the gas-phase protolysis W(OH)3Cl3 + H2O → W(OH)4Cl2 + HCl was studied in ωB97X-D3(BJ), where its length of the first reactant's tungsten–chlorine bond undergoing reaction equals 2.36 Å, its MBO of the reacting W–Cl bond in reactant 1 equals 0.97, its q<sub>Hirshfeld</sub>(W) in the first reactant equals 0.75 e, its second reactant's reacting H–O bond length equals 0.96 Å and its H-O Mayer BO (reacting bond, reactant 2) equals 1.00. gaseous CF3CHFCHF2 (name: 1,1,1,2,3,3-hexafluoropropane) was studied in binary-encounter-Bethe (BEB) theory on G0W0 levels//ωB97X-D3(BJ) (remark: not checked against measurements), where its total electron-impact ionization cross section at 200 eV equals 11.1 Å², its total electron-impact ionization cross section at 500 eV equals 7.37 Å² and its total electron-impact ionization cross section at 1000 eV equals 4.70 Å². Within r2SCAN, (Mg, Si)-codoped Al<sub>0.67</sub>Sc<sub>0.33</sub>N in the rocksalt structure (2.08% and 2.08% of cation sites, respectively) (no applied stress, one SQS realization with cell contents Al<sub>30</sub>Sc<sub>16</sub>SiMgN<sub>48</sub>) (remark: the same calculation in r2SCAN+rVV10 missed its lab check) is found to have an energy relative to the wurtzite phase of 152.9 meV per formula unit. Within r2SCAN, an O atom (bonded to 1 In, 1 Ga and 1 Zn; 3.81 Å from the defect) at an O vacancy (charge +2; the missing O was bonded to 3 In; nearest metals In at 2.5 Å, In at 2.6 Å, In at 3.0 Å, Zn at 3.2 Å and Zn at 3.4 Å) in amorphous In-Ga-Zn oxide (In:Ga:Zn = 3:1:2) (remark: not checked against measurements; a learned potential made the glass; without the cell's charged background, about 0.2 eV higher per unit of positive charge; with the core hole its sign may differ) is found to have a ΔE<sub>B</sub>(O 1s, initial state) with respect to the pristine-film O average of -0.25 eV and a defect-induced initial-state shift in the O 1s binding energy of the same atom of 0.04 eV. Within harmonic transition-state theory on RPBE//rev-vdW-DF2, the loss of one H atom from adsorbed H<sub>2</sub>O<sub>2</sub> to the Rh(111) surface, leaving OOH* and H*, at a CO precoverage of 9.9 per nm² (slab cell with a surface area of 1.01 nm²) is found to have a log10 of the unblocked reaction probability per gas-surface encounter at 300 °C (no blocking by the layer) of -16.8. An O atom (bonded to 1 In and 2 Ga; 2.87 Å from the defect) at an O vacancy holding two H (charge +2; as one H on metal and a hydroxyl; the missing O was bonded to 2 In and 2 Ga; nearest metals Ga at 1.9 Å, In at 2.2 Å, In at 2.3 Å, Ga at 3.3 Å and Ga at 3.5 Å) in amorphous In-Ga mixed oxide with a molar In-to-Ga ratio of 2:1 was studied in LAK on r²SCAN geometries (remark: such values missed their lab check; a learned potential made the glass), where its ¹⁷O quadrupole coupling C_Q (eQV_zz/h) equals 4.87 MHz. Within PBEsol ΔSCF on r²SCAN+rVV10 geometries, a P atom (bonded to 3 Cl, and to Ir of the surface) of intact adsorbed PCl3 on Ir(111) slab with a p(2×2) array of O adatoms in threefold fcc positions (¼ monolayer) (adsorption density 0.98 nm⁻²) (remark: its lab check passed, but had no case like this; at best metastable, as a reacted form is lower) is found to have a P 2p3/2 core-level binding energy relative to E<sub>F</sub> (calibrated against one experimental peak) of 132.22 eV. An O atom (neighbours Zn at 1.91 Å (which has 4 O), Zn at 1.93 Å (4 O), Zn at 2.01 Å (4 O), Ga at 2.23 Å (5 O)) in amorphous In-Ga-Zn oxide (In:Ga:Zn = 1:3:2) (defect-free, quenched sample 5, 1 eV broadening, energy scale calibrated to ZnO's measured peak) was studied in LAK with a full core hole on r²SCAN geometries (remark: such values missed their lab check; a learned potential made the glass), where its O K-edge onset energy (σ = 0.25 Mb) equals 531.76 eV, its spectral centroid E<sub>c</sub> of the oxygen K-edge absorption in the range 528 to 548 eV equals 538.72 eV, its O K-edge XAS peak position (1st of 2 peaks) equals 534.2 eV and its absorption peak position E<sub>peak</sub> at the O K edge (peak 2 of 2) equals 540.1 eV. Within harmonic transition-state theory on RPBE//rev-vdW-DF2, SiFI3* → SiI3* + F* on the Si-terminated (10-11) surface of hexagonal MoSi2 (remark: the reactant is unbound in this method, so this means little) is found to have a base-10 logarithm of the forward reaction rate constant in s⁻¹ at 200 °C of 1.1, a base-10 logarithm of the forward reaction rate constant in s⁻¹ at 300 °C of 3.1 and a base-10 logarithm of the forward reaction rate constant in s⁻¹ at 400 °C of 4.5. The reaction O-Mg(C5H5)* + H2O → O-Mg(OH)* + CpH (co-reactant's ligand exchange; following O-H* + MgCp2 → O-Mg(C5H5)* + CpH; the grafted Mg is bonded to two O and one OH of the surface) on monoclinic HfO<sub>2</sub>(-111) bearing 2.3 terminal OH and 2.3 bridging OH per nm² (hydroxylated) (A<sub>cell</sub> = 1.31 nm²) was studied in r²SCAN+rVV10, where its vacuum-referenced highest occupied level of the unreacted slab equals -5.82 eV, its vacuum-aligned lowest empty level of the slab before the surface reaction equals -2.11 eV, its post-reaction HOMO level of the slab relative to E<sub>vac</sub> (any gaseous by-product removed) equals -6.58 eV and its E<sub>LUMO</sub> − E<sub>vac</sub> of the slab after reaction, with any gaseous byproduct removed equals -1.83 eV. A lithium–magnesium defect pair (LiGa–MgGa) in hexagonal gallium nitride (total magnetization (μB): 1 for q = -2, 0 for q = -3) was studied in r2SCAN (remark: the pair isn't bound at some charges; such energies were too low in their lab check), where its vertical emission energy for radiative electron capture at charge state -2 equals 0.25 eV, its vertical electron photoionization energy of the defect in charge state -3 equals 1.37 eV, its vertical emission energy for recombination of a valence band hole with the defect in charge state -3 equals 1.00 eV and its vertical optical transition energy for hole ionization at q = -2 equals 2.11 eV. Within r²SCAN+rVV10, Pca2₁ HfO<sub>2</sub> with 12.5% Y on cation sites, compensated by vacancies on 3.12% of O sites ((001) epitaxial film, biaxial strain of +2%, alloy modelled by one Hf<sub>28</sub>Y<sub>4</sub>O<sub>62</sub> SQS, spatially uniform switching where the spacer layers turn polar and the polar layers turn into spacers) is found to have a mean displacement of the anion sublattice relative to the cation sublattice of 0.465 Å and a path-averaged dynamical charge of the anion of -1.88 e. Within r²SCAN+rVV10, a neutral C atom on Si's site in clean Si(001)-2×1, strained by +3.0% in its plane (A<sub>cell</sub> = 2.51 nm²) (remark: a bare dimer is flat rather than buckled in some state; its k-points omit Γ, so the gap may be too wide; on this stretched face a flat dimer may be lower) is found to have a highest occupied level of the slab (with C in the fourth atomic layer (between the dimer rows), relative to vacuum) of -5.10 eV, a lowest unoccupied level of the slab (with C in the fourth atomic layer (between the dimer rows), relative to vacuum) of -4.85 eV, a highest occupied level of the slab (with C in the fourth atomic layer (under a dimer row), relative to vacuum) of -5.17 eV and a lowest unoccupied level of the slab (with C in the fourth atomic layer (under a dimer row), relative to vacuum) of -4.82 eV. a slab model of the orthorhombic Pca21 ZrO<sub>2</sub> (011) surface (free-standing, 6 cation layers) (polar axis along c, 3 H<sub>2</sub>O adsorbed on each surface and 1 H⁺ transferred from the positive to the negative surface per 38 Å² cell) was studied in r²SCAN+rVV10 (remark: not checked against measurements; some molecules are loosely bound and turn easily; sensitive to the arrangement of H), where its E<sub>vac</sub> at the face with positive polarisation charge referenced to E<sub>vac</sub> at the face with negative polarisation charge equals -0.77 eV. Within r2SCAN, an In atom (bonded to 5 O; 2.54 Å from the defect) at interstitial H (charge +1; as a hydroxyl; nearest metals In at 2.5 Å, In at 2.7 Å, In at 2.9 Å, In at 3.2 Å and In at 3.3 Å) in amorphous In-Ga mixed oxide with a molar In-to-Ga ratio of 3:1 (remark: not checked against measurements; a learned potential made the glass; without the cell's charged background, about 0.2 eV higher per unit of positive charge; with the core hole its sign may differ) is found to have a ΔE<sub>B</sub>(In 1s, initial state) with respect to the pristine-film In average of 0.61 eV and a defect-induced initial-state shift in the In 1s binding energy of the same atom of 0.23 eV. the reaction TiCl<sub>4</sub>(g) + 6 SiH<sub>2</sub>I<sub>2</sub>(g) → TiSi<sub>2</sub>(s) + 4 SiClI<sub>3</sub>(g) + 6 H<sub>2</sub>(g) was studied in CCSD(T) with measured sublimation enthalpies and rev-vdW-DF2's formation energy of the solid, where its heat of reaction at 298 K (ΔH) equals -0.92 eV. Pca2₁ Hf<sub>0.5</sub>Zr<sub>0.5</sub>O<sub>2</sub> with 6.25% Lu on cation sites, compensated by vacancies on 1.56% of O sites ((001) thin film, in-plane biaxial strain -2%, one Hf<sub>15</sub>Zr<sub>15</sub>Lu<sub>2</sub>O<sub>63</sub> quasirandom supercell, homogeneous ferroelectric switching with the path passing through the tetragonal polymorph) was studied in r²SCAN+rVV10 (remark: this method missed its lab check; real films switch at far lower fields), where its ideal coercive field from the steepest point of the switching energy profile, forward equals 10.8 MV/cm and its intrinsic coercive field for backward switching, from the steepest slope of the energy path equals 9.1 MV/cm. Within TASK, a Ge vacancy near the interface of SiO2 on Si0.5Ge0.5(001) strained to Si (2.1 Å into the Si0.5Ge0.5 from interface 1, at a site bonded to 2 Ge + 2 Si) (remark: one site in one model; the defect moves or rebonds away from this site; the carrier is trapped on other atoms nearby; its rebonding leaves an atom further out short of a bond; the same calculation in HSE06 missed its lab check) is found to have an E(-1/-2) − E<sub>V</sub>, with E<sub>V</sub> of Si<sub>0.5</sub>Ge<sub>0.5</sub> of 0.42 eV. One H2O molecule in borosilicate glass with four B to 15 Si (modelled as Si30B8O72) (at one cell's bottleneck, in a ring of 6 Si, 4 B and 10 O atoms, centred 1.55 Å from the nearest atom of the undisturbed glass, closest contact H to O 1.86 Å, at the transition state) was studied in r²SCAN+rVV10 (remark: the glass is a bond-switching model; a lower path may be missing), where its Bader charge q<sub>mol</sub> of the molecule equals 0.00 e, its max. bond length (molecule) equals 0.972 Å, its largest single-atom displacement of the glass network equals 1.07 Å and its glass strain energy equals 0.50 eV. An aluminum–zirconium defect pair (AlSi–ZrSi) in quartz (silica) (P3<sub>2</sub>21) (charge 0, spin 1/2, about C1 symmetry, nucleus: Si with 4 O at 1.60 to 1.62 Å, 3.46 Å from the atom with the most spin) was studied in DD-PBE0 on HSE06 geometries (remark: HSE06, which gave the structure, may spread the hole too far), where its integrated spin magnetization in the atom's Voronoi volume equals -0.001 electrons. Within HSE06 ΔSCF on r²SCAN geometries, Al on Si's site next to Ti on Si's site in beta-Si3N4 (P63/m) (charge -1, atom: Ti with 4 N at 1.83 to 1.90 Å, part of the defect) (remark: such values missed their lab check, which had only other elements) is found to have a Ti 2p core-level binding energy shift relative to substitutional Ti on the Si site in charge state 0 of -0.73 eV. a short-circuited W(110)/wurtzite Al<sub>0.67</sub>Sc<sub>0.33</sub>N(0001)/W(110) capacitor (8 cation planes thick, ordered alloy with zigzag chains of the rarer cation, bcc W strained to fit the film, abrupt single-domain model, with 2/3 N added for each outermost cation at its top interface, polarized away from the top interface, planes counted from the interface that the polarization points away from) was studied in r²SCAN+rVV10 (remark: not checked against measurements; an electrode reconstructed), where its Bader charge averaged over the cations in cation plane 7 equals 2.23 e and its Bader charge averaged over the cations in cation plane 8 equals 2.10 e. Within HSE06, near-interfacial O_i defect in an a-Al<sub>2</sub>O<sub>3</sub>/a-In<sub>3</sub>GaZn<sub>2</sub>O<sub>8</sub> stack (1.3 Å inside a-Al<sub>2</sub>O<sub>3</sub> from interface 1, coordinated by 2 O (q = +2) or 3 Al (q = -2)) (remark: one site in one model; includes a wider rearrangement of the stack; not converged with the cell's size; this method missed its lab check) is found to have a (+1/0) charge transition level above the a-In<sub>3</sub>GaZn<sub>2</sub>O<sub>8</sub> VBM of 1.40 eV, a trap level (+1/0) below E<sub>C</sub> of a-In<sub>3</sub>GaZn<sub>2</sub>O<sub>8</sub> of 0.86 eV, a (+1/0) charge transition level above the a-Al<sub>2</sub>O<sub>3</sub> VBM of 1.30 eV and a trap level (+1/0) below E<sub>C</sub> of a-Al<sub>2</sub>O<sub>3</sub> of 4.14 eV. The ligand transfer F* + AlF(CH3)2 → CH3* + AlF2(CH3), which hands CH3 to a top Li atom (originally bonded to 5 F) on LiF(100) surface (1.18 nm² slab cell) was studied in r²SCAN+rVV10, where its change in zero-point energy on adsorption, before reaction equals 0.06 eV and its ZPVE correction to ΔE<sub>rxn</sub> (separated products relative to separated reactants) equals -0.02 eV. a shorted capacitor of polar (Pca21) Hf0.5Zr0.5O2 (001) between Ti-ended TiN(111) electrodes (8 cation planes thick, ordered alloy, rock-salt TiN strained to fit the film, abrupt single-domain model, polarization counted from cubic fluorite, with 1/2 N added for each outermost cation at its top interface, polarized toward the top interface) was studied in PBEsol with a finer k-mesh on r²SCAN+rVV10 geometries (remark: the same calculation in HSE06 missed its lab check; a band edge is near the Fermi level in r2SCAN+rVV10, so carriers may spill into the film; electrons in the film probably pin an interface's barrier), where its electron Schottky barrier height with polarization pointing toward the interface equals 0.25 eV. the reaction Cu(hfac)(vtms)(g) + 1/2 SiH4(g) → Cu(s) + 1/2 SiH3OC(CF3)(CHC(CF3)(O))(g) + 1/2 Hhfac(g) + vtms(g) (Hhfac: hexafluoroacetylacetone (enol), hfac: hexafluoroacetylacetonate, vtms: vinyltrimethylsilane, SiC5H12) was studied in rev-vdW-DF2 (remark: this method missed its lab check, putting depositions too far uphill), where its electronic reaction energy ΔE<sub>r</sub> equals -0.15 eV, its Δ<sub>r</sub>G at 200 °C, p<sub>i</sub> = 1 bar for every gas equals -0.67 eV, its Δ<sub>r</sub>G at 300 °C, p<sub>i</sub> = 1 bar for every gas equals -0.78 eV and its Δ<sub>r</sub>G at 400 °C, p<sub>i</sub> = 1 bar for every gas equals -0.89 eV. Within r²SCAN + transition-state theory, O interstitial in amorphous In-Ga-Zn-O (In:Ga:Zn = 2:1:1) (average over sites) (remark: a learned potential made the glass; not checked against measurements; it may sooner change its charge at most sites; a lower hop is often missed) is found to have a log10 of the per-second rate at which the O–O bond moves to another pair of O by its lowest-barrier path, charge state 0, at 100 °C of -1.0, a log10 of the per-second rate at which the O–O bond moves to another pair of O by its lowest-barrier path, charge state 0, at 250 °C of 3.0 and a log10 of the per-second rate at which the O–O bond moves to another pair of O by its lowest-barrier path, charge state 0, at 400 °C of 5.2. a substrate-free ultrathin film of anatase-type TiO<sub>2</sub> (parent space group I41/amd, (110) orientation, 12 cation layers) (25 Å² surface cell, 3 H<sub>2</sub>O added to each of the top and bottom faces) was studied in one-shot HSE06 on r²SCAN+rVV10 orbitals and geometries (remark: not checked against measurements; these methods wrongly put other TiO2 phases below rutile), where its E − E(bulk P42/mnm rutile + free H<sub>2</sub>O) at 0 K equals -232.7 meV per cation and its ΔE<sub>bulk</sub> of the parent crystal vs. rutile (P42/mnm) equals -90.5 meV per cation. Within LAK on r²SCAN geometries, an O atom (bonded to 1 In and 3 Ga; to 1 In and 2 Ga without the defect; 2.89 Å from the defect) at interstitial H (charge -1; as a hydroxyl; nearest metals Ga at 2.3 Å, Ga at 2.5 Å, In at 2.5 Å, Ga at 2.9 Å and In at 3.0 Å) in amorphous In-Ga mixed oxide with a molar In-to-Ga ratio of 1:2 (remark: such values missed their lab check; a learned potential made the glass; metals trap two of the electrons, and in HSE06 such forms are almost never as stable as charge +1; includes a lasting rearrangement of the glass) is found to have a ¹⁷O quadrupole coupling C_Q (eQV_zz/h) of -1.13 MHz. the reaction CH3OH* → CH2OH* + H* on Mo(110) precovered with 7.1 CO per nm² (1.12 nm² cell) was studied in RPBE//rev-vdW-DF2, where its energy barrier for the surface reaction from the adsorbed initial state equals 1.03 eV, its reverse barrier referenced to the products adsorbed separately equals 0.67 eV and its difference in gas-referenced transition-state energy between the covered and clean surfaces (covered − clean) equals 0.05 eV. The reaction Mg(tfac)* + Cl* → Mg vacancy + MgCl(tfac)(g) (tfac = trifluoroacetylacetonate) at a top Mg atom (originally bonded to 5 Cl) on MgCl<sub>2</sub>(10-14) surface (1.56 nm² slab cell) was studied in HSE06-D3(BJ)//r²SCAN+rVV10 (remark: not checked against measurements), where its energy to desorb the etch product equals 2.90 eV. Within r2SCAN, Se substituting for N at a mixed (a+c) threading dislocation in aluminum nitride (P6<sub>3</sub>mc) (1/3⟨11-23⟩ dislocation on (1-100), line parallel to [0001], energetically preferred core among those found, defect–defect distance along the line 10.0 Å) is found to have a distance between Se and its closest neighboring atom at the core, charge 0 of 2.38 Å, a q_Löwdin(Se) at the dislocation core, defect charge q = 0 of -0.17 e, a Hirshfeld magnetic moment of Se at the dislocation core in charge state 0 of 0.01 μ_B, a distance of the lowest-energy site from the dislocation core centre, charge state 0 of 3.7 Å and an excess Voronoi volume of its most stable site in the clean dislocation core, for charge state 0 of 17.2 %.